First-principles data

Crystal & Space group & System & Theory & Remark & Result \\
\hline
amorphous In-Zn mixed oxide with a molar In-to-Zn ratio of 1:1 & - & H atom (neighbours Zn at 1.70 Å (which has 5 O), In at 2.07 Å (4 O), In at 2.43 Å (5 O); nearest O at 2.40 and 2.41 Å) with the most spin in its sphere at interstitial H (charge 0; as H on metal; nearest metals Zn at 1.7 Å, In at 2.1 Å, In at 2.4 Å, In at 3.0 Å and In at 3.3 Å) & HSE06 on r²SCAN geometries & a learned potential made the glass; the structure isn't a minimum in HSE06; this form is never the stable one in HSE06 & ¹H isotropic hyperfine coupling constant 734 MHz; principal ¹H hyperfine coupling constant of least magnitude 730 MHz; intermediate-magnitude principal value of the ¹H hyperfine tensor 735 MHz; A$_{max}$(¹H) (hyperfine principal value of largest magnitude) 738 MHz \\
monoclinic ZrO2 & P21/c & interstitial Na, with the pure elements as reservoirs & r²SCAN with HSE06 band edges & a lower state may be missing; not checked against measurements & defect formation enthalpy with the Fermi energy at midgap 0.67 eV; defect charge state q (E$_F$ at midgap) 1 e \\
bilayer of WSSe (Se-W-S from the bottom) on MoSSe (S-Mo-Se from the bottom) midway between AbA BcB and AbA CaC stacking & - & stacking sequence read from the bottom up, capital letters denote anions, lattice-matched by strain & DFT-LDA & not checked against measurements & E − E(AbA BcB) 16.12 meV per unit cell; vertical separation between the closest atomic planes of neighboring layers 3.262 Å; electrostatic potential of the top vacuum region relative to the bottom one 54.6 mV \\
ZrO$_2$, tetragonal, S.G. P42/nmc, cation sites 6.25% La and 3.12% Mo & - & cell and ions relaxed to zero stress, single Zr$_{29}$La$_2$MoO$_{64}$ SQS cell & DFT-LDA & not checked against measurements & minimum pseudocubic lattice parameter 5.074 Å; intermediate pseudo-cubic cell parameter 5.074 Å; max(a$_{pc}$, b$_{pc}$, c$_{pc}$) 5.140 Å \\
SiO$_2$ (amorphous) & - & reaction Si-O + H2O → Si-OH + H-O of one molecule with one Si-O bond, one representative site, d(Si–O) = 1.63 Å, ∠Si–O–Si = 142°, attacked Si bound to 4 O, leaving O to 2 Si & PBE0-D3(BJ) on r²SCAN+rVV10 geometries & not checked against measurements; a learned potential made the glass & ΔE(free molecule + empty glass → pre-reaction complex) -0.38 eV \\
elementary step AlH$_3$F* + TaF$_4$* → TaHF$_4$* + AlH$_2$F* on Al-terminated Al$_3$Ta(110) & - & - & harmonic transition-state theory on RPBE//rev-vdW-DF2 & the saddle is mainly another motion than the bond's breaking & log10 of the forward rate constant in site⁻¹ s⁻¹ at 200 °C and unit coverages 9.9; log10 of the forward rate constant in site⁻¹ s⁻¹ at 300 °C and unit coverages 10.5; log10 of the forward rate constant in site⁻¹ s⁻¹ at 400 °C and unit coverages 11.0; 300 °C reverse rate constant per site at unit coverages, log10(k/s⁻¹) 9.3 \\
bare Ru(0001) & - & Cl atom (in Cl4Ta; bonded to Ta) of the adsorbed product of the step TaCl5 → TaCl4* + Cl*, coverage 0.99 per nm² & r²SCAN ΔSCF on r²SCAN+rVV10 geometries & not checked against measurements; the product may have lower forms & Cl 2p3/2 XPS chemical shift (work function of the adsorbate-free surface added) from the average of the chemically distinct Cl atoms bonded to Ta in gas-phase TaCl$_5$ -2.43 eV; initial-state part of the Cl 2p3/2 shift (relative to Cl bonded to Ta in gaseous TaCl5, the mean over its unlike such atoms, after adding the adsorbate-free surface's work function) -0.41 eV; final-state (screening) part of the Cl 2p3/2 shift (relative to Cl bonded to Ta in gaseous TaCl5, the mean over its unlike such atoms, after adding the adsorbate-free surface's work function) -2.02 eV \\
Hf(OiPr)4 adsorbed on bare Mo(110) & - & molecular adsorption, coverage 0.65 nm⁻² & vdW-DF2 & - & shortest Hf(adsorbate)-Mo(surface) bond length 2.95 Å \\
TiF$_4$(ads) + AlH$_2$(ads) → AlH$_2$F(ads) + TiF$_3$(ads) on Al-terminated γ-TiAl(110) & - & - & optB88-vdW//rev-vdW-DF2 & the same calculation in rev-vdW-DF2 missed its lab check & ΔE‡ from the separately adsorbed reactants 0.64 eV \\
an N vacancy near the interface of amorphous Al2O3 on amorphous Si3N4 & - & 0.3 Å into the amorphous Si3N4 from interface 1, total charge +2, reaction: H in the N vacancy → the vacancy + H on a nearby anion & hybrid DFT (HSE06) & one path at one site in one model; not checked against measurements & activation energy of the forward reaction 1.19 eV; barrier height for the reverse reaction 2.84 eV; ΔE = E$_{final}$ − E$_{initial}$ -1.66 eV \\
single O impurity on a subsurface Ni site 5.2 Å deep in ferromagnetic Ni(100) & - & optimized geometry has O off its nominal site & rev-vdW-DF2 & this method missed its lab check on pure metals & substitution energy E$_{sub}$ with μ_O = E(H$_2$O) − E(H$_2$) in the gas phase and μ_Ni from FM bulk Ni 2.95 eV \\
dissociation of CH$_3$I into CH$_3$ and I in the gas phase & - & - & r²SCAN-D4//ωB97X-D3(BJ) & not checked against measurements & BDE at 0 K 2.22 eV \\